Within r²SCAN+U, AgFeF4 [Cmcm, no. 63] is found to have a band gap pressure coefficient of -75.9 meV/GPa, a theoretical derivative of the band gap with respect to ln V of 4.45 eV, a theoretical volume deformation potential of the minimum direct band gap of 4.44 eV, a d ln μ/d ln V of the magnetic moment μ of 0.02 and a bulk modulus of elasticity of 58.6 GPa.
Within r²SCAN+rVV10, C8H8O4W [Aea2, no. 41] is found to have a band gap pressure coefficient of -151 meV/GPa, a theoretical derivative of the band gap with respect to ln V of 1.51 eV, a theoretical volume deformation potential of the minimum direct band gap of 1.43 eV and a bulk modulus of elasticity of 9.9 GPa.
Within r²SCAN+rVV10, C3H7CdNO6 [Pna21] is found to have a band gap pressure coefficient of -62.9 meV/GPa, a theoretical derivative of the band gap with respect to ln V of 1.72 eV, a theoretical volume deformation potential of the minimum direct band gap of 1.66 eV and a bulk modulus of elasticity of 27.4 GPa.
Within r²SCAN+U, CuCoPdO4 [Imma, no. 74] is found to have a band gap pressure coefficient of 4.9 meV/GPa, a theoretical derivative of the band gap with respect to ln V of -0.95 eV, a theoretical volume deformation potential of the minimum direct band gap of -1.50 eV and a bulk modulus of elasticity of 194 GPa.
Sr2CoWO6 (strontium cobalt tungstate) [C2/m, no. 12] was studied in r²SCAN+U, where its band gap pressure coefficient equals -25.5 meV/GPa, its theoretical derivative of the band gap with respect to ln V equals 3.80 eV, its theoretical volume deformation potential of the minimum direct band gap equals 3.16 eV, its d ln μ/d ln V of the magnetic moment μ equals 0.00 and its bulk modulus of elasticity equals 149 GPa.
Within r²SCAN+U, CaNiF4 [C2/c, no. 15] is found to have a band gap pressure coefficient of 8.8 meV/GPa, a theoretical derivative of the band gap with respect to ln V of -0.82 eV, a theoretical volume deformation potential of the minimum direct band gap of -0.87 eV, a d ln μ/d ln V of the magnetic moment μ of 0.01 and a bulk modulus of elasticity of 92.9 GPa.
C14H15O22S4Sc3 [P-1, no. 2] was studied in r²SCAN+rVV10, where its band gap pressure coefficient equals -42.3 meV/GPa, its theoretical derivative of the band gap with respect to ln V equals 1.23 eV, its theoretical volume deformation potential of the minimum direct band gap equals 1.22 eV and its bulk modulus of elasticity equals 29.1 GPa.
C12H20O4 [P21, no. 4] was studied in r²SCAN+rVV10, where its band gap pressure coefficient equals 135 meV/GPa, its theoretical derivative of the band gap with respect to ln V equals -1.63 eV, its theoretical volume deformation potential of the minimum direct band gap equals -1.86 eV and its bulk modulus of elasticity equals 12.1 GPa.
C6H6CoNO3P [P-1, no. 2] was studied in r²SCAN+rVV10, where its band gap pressure coefficient equals -68.0 meV/GPa, its theoretical derivative of the band gap with respect to ln V equals 1.20 eV, its theoretical volume deformation potential of the minimum direct band gap equals 1.10 eV, its d ln μ/d ln V of the magnetic moment μ equals 0.07 and its bulk modulus of elasticity equals 17.6 GPa.
Within r2SCAN, Li2SnS3 [C2/c, no. 15] is found to have a band gap pressure coefficient of -19.6 meV/GPa, a theoretical derivative of the band gap with respect to ln V of 0.89 eV, a theoretical volume deformation potential of the minimum direct band gap of 0.97 eV and a bulk modulus of elasticity of 45.4 GPa.
Within r²SCAN+U, CoGaAlO4 [P41, no. 76] is found to have a band gap pressure coefficient of 25.9 meV/GPa, a theoretical derivative of the band gap with respect to ln V of -5.55 eV, a theoretical volume deformation potential of the minimum direct band gap of -5.53 eV, a d ln μ/d ln V of the magnetic moment μ of 0.01 and a bulk modulus of elasticity of 215 GPa.
Ba2AlNbO6 (barium aluminum niobate) [Fm-3m, no. 225] was studied in r2SCAN, where its band gap pressure coefficient equals 11.1 meV/GPa, its theoretical derivative of the band gap with respect to ln V equals -1.95 eV, its theoretical volume deformation potential of the minimum direct band gap equals -1.92 eV and its bulk modulus of elasticity equals 175 GPa.